DFT results

When the Y3C2I (11-20) surface in P-3m1, no. 164 (5.6 Å thin film) is calculated with HSEsol, the VBM depth below vacuum is 3.22 eV. We ran r2SCAN on the (11-20) surface of MoSiC2 in P63mc (4.7 Å film) and found that its vacuum work function is 4.72 eV.